Simulation summary

Cl transfer from Al(CH3CH(CH2)CH3)2Cl* to the Al/Ru-terminated RuAl(110) surface to give Al(CH3CH(CH2)CH3)2* and Cl* by rev-vdW-DF2 (remark: this method puts whole depositions too far uphill) => surface reaction energy ΔE, each adsorbate in its own cell 0.14 eV
direct dissociation of CO* to adsorbed C and adsorbed O over Ir(100) by r²SCAN+rVV10//rev-vdW-DF2 (remark: not checked against measurements) => surface reaction energy ΔE, each adsorbate in its own cell 0.64 eV
the reaction Rh(cod)* + O* → Rh(cyclo[CCH2CH2CHCHCH2CH2CH])* + OH* on Rh(100), cod: 1,5-cyclooctadiene by rev-vdW-DF2 (remark: this method puts whole depositions too far uphill) => surface reaction energy ΔE, each adsorbate in its own cell -0.21 eV
reaction Zr(N(CH3)2)3(Cp)* → Zr(N(CH3)2)2(Cp)* + N(CH3)2* on Al-terminated D023-ZrAl3(110) by optB88-vdW//rev-vdW-DF2 (remark: this method puts whole depositions too far uphill) => surface reaction energy ΔE, each adsorbate in its own cell -2.02 eV